Crystal; Symmetry; Theory; Nearest neighbours (Ag–F) [Å]; Nearest neighbours (Ca–F) [Å]
calcium silver fluoride (CaAgF6); No. 12; r2SCAN meta-GGA; 1.89; 2.36